DFT results

crystal, symmetry, case, functional, average outward displacement of the defect's nearest neighbors [Å], max. displacement of host atoms [Å]
tungsten dioxide (WO2), #194, "neutral oxygen vacancy, simulation box of 24 atoms", rev-vdW-DF2, -0.014, 0.016
Sc4YN5, #71, "neutral nitrogen vacancy (site 1 of 3), simulation box of 30 atoms", PBE, 0.105, 0.116
CoFeB, #69, "neutral boron vacancy, simulation box of 36 atoms", PBEsol, -0.014, 0.040
SnPb4S5, #71, "neutral sulfur vacancy (site 3 of 3), simulation box of 30 atoms", r2SCAN, -0.075, 0.117
Heusler LiPd2Ge, Fm-3m, "neutral Ge vacancy, 32-atom cell", r2SCAN, 0.017, 0.036
rock-salt rubidium bromide, #225, "neutral bromine vacancy, simulation box of 32 atoms", PBEsol, 0.011, 0.011
Ge2BiSb3Te8, Pm, "neutral Te vacancy (site 8 of 8), 28-atom cell", rev-vdW-DF2, -0.098, 0.427
AlSc2YN4, #160, "neutral scandium vacancy (site 2 of 2), simulation box of 32 atoms", PBEsol, 0.112, 0.126